orthorhombic CaInCl3 (#63), neutral V_{Cl} defect (site 2 of 2), 30-atom cell, from the pure elements by rVV10 → defect formation energy 4.4 eV
trigonal Sc3PdAl3Si2 (#157), As_{Si} defect, 1 in 6 by r2SCAN meta-GGA → unit cell dimension a 6.634 Å, lattice parameter c 4.045 Å, average of the 9 shortest interatomic distances from the doping site 2.784 Å, lattice volume change on a per-atom basis 0.381 %
tetragonal LaAg6Al2 (#123), Sn_{Al} defect, 1 in 8 by r2SCAN meta-GGA → unit cell dimension a 4.556 Å, lattice parameter c 8.642 Å, average of the 5 shortest interatomic distances from the doping site 2.734 Å, lattice volume change on a per-atom basis 1.051 %
orthorhombic ZnIn5As5Sb (#42), far pair by r2SCAN+rVV10 (remark: doubtful: the reference from which the result counts may be unsound) → E_int of the pair (< 0 for attraction) -0.056 eV
tetragonal TiW4 (#87), (101) facet, 8.6 Å film by r2SCAN meta-GGA → E_vac − E_F 4.0 eV
tetragonal CaCu4P2 (#136), (001) facet, 7.5 Å film by r2SCAN meta-GGA → DOS near E_F (about ±0.2 eV) 0.399 states/eV per atom
monoclinic NiCu2Sn4 (#12), (001) facet, 5.1 Å film by r2SCAN+rVV10 → surface energy 0.8 J/m²
monoclinic K2Li2ZrTe4 (#5), Sb_{Zr} defect, 1 in 4 by DD-RSH-CAM → calculated electronic gap between occupied and empty levels 1.302 eV, cell spin magnetic moment 1 μB, max. atomic spin moment m_s 0.143 μB
trigonal SrMg2P2O8 (#147), (10-11) facet, 11.8 Å film by r2SCAN meta-GGA → surface energy 0.5 J/m²
Hf3PtS8 (P2/m), sheet, 2 layers by rVV10 → calculated band-gap energy 1.1 eV
tetragonal ordered MgIn0.5Ga0.5 (#123) by rVV10 → DOS near E_F (about ±0.4 eV) 0.391 states/eV per atom
trigonal Ta2NbWC2 (#156), (11-20) facet, 9.3 Å film by r2SCAN meta-GGA → surface energy 3.6 J/m²
tetragonal Mn2Co (#141), (001) facet, 20.8 Å film by DFT (PBEsol) (remark: not the ground state; doubtful) → E_vac − E_F 4.6 eV
monoclinic Ni3Si4 (#12), (010) facet, 3.6 Å film by DFT (PBEsol) → E_vac − E_F 4.9 eV
monoclinic V3Se4 (#12) by DFT (PBEsol) → ΔE_f -0.8 eV atom⁻¹
tetragonal Nb6WRh (#139), (100) facet, 9.1 Å film by HSE12 → E_vac − E_F 4.4 eV